DFT (LDA) gives Hf3ZrTi2N6 (space group Pm, monoclinic) (remark: doubtful: it includes the strain energy of another functional's geometry) an energy of mixing from HfTiN2 and HfZrN2 in the P2/m structure of 10.37 meV/atom.